- tetragonal Sn₂Pb₄SiO₈ (I4̄m2): PBEsol (remark: doubtful: the cell and its end members may not have kept one structure) mixing enthalpy with respect to F4̄3m Sn₆SiO₈ and F4̄3m Pb₆SiO₈ -10.97 meV/atom